harmonic transition-state theory on RPBE//rev-vdW-DF2 gives the reaction Co(acac)2* → Co(CH3C(O)CHC(CH2)O)(acac)* + H* on Co/Si-terminated CoSi(100) precovered with 3.8 I per nm² (1.56 nm² cell, acac: acetylacetonate) (remark: a pose with a barely broken bond is lower; an adsorbed state may be short-lived; the barrier may be too high, as the path starts above the reactants' lowest state; the search may have missed a lower arrangement of the layer; may be too fast, as any rise to the separated fragments isn't counted; the reactant is unbound in this method, so this means little) a log10 of the forward rate constant in s⁻¹ (200 °C) of -8.9, a log10 of the forward rate constant in s⁻¹ (300 °C) of -5.3 and a log10 of the forward rate constant in s⁻¹ (400 °C) of -2.7.
r2SCAN meta-GGA gives iridium monosilicide(100) surface (Pnma, No. 62) (MnP-type structure, axes b < a < c, 16.6 Å slab, with a stepped cut in a cell of 6.50 × 7.06 Å at 63°, on one of the slab's two faces, for the Ir atom 0.63 Å below the outermost atom) a Bader charge of -1.26 e and a shortest Ir-Si distance of 2.339 Å.
r²SCAN ΔSCF gives an In atom (with a share of the trapped electrons; neighbours O at 2.16, 2.19, 2.48 and 2.56 Å; nearest metal Ga at 2.61 Å; 1.82 Å from the defect) at an O vacancy with one H 3.2 Å away (charge -1; as H on metal; the missing O was bonded to 3 Ga; the metals nearest to the vacant site are Ga at 1.6 Å, In at 1.8 Å, Ga at 2.1 Å, Ga at 3.1 Å and Ga at 3.4 Å) in non-crystalline In-Ga oxide of metal composition In:Ga = 1:5 (remark: not checked against measurements; a learned potential made the glass; metals trap two of the electrons, and in HSE06 such forms are almost never as stable as charge +1; without the cell's charged background, about 0.2 eV higher per unit of positive charge) a core-level In 3d binding-energy shift (relative to its element's mean in the defect-free film) of -0.62 eV.
DD-PBE0 on HSE06 geometries gives substitutional Ru (RuC) in diamond (carbon) (charge +1, spin 1/2, about D2d symmetry, nucleus: C with 3 C at 1.51 to 1.52 Å and 1 Ru at 1.82 Å, 1.82 Å from the atom with the most spin, mean of 4 alike) an isotropic ¹³C hyperfine coupling a of -12.9 MHz, an axial ¹³C hyperfine coupling b (A∥ = a + 2b) of 1.44 MHz and a net spin on the atom (in its Voronoi cell) of 0.007 electrons.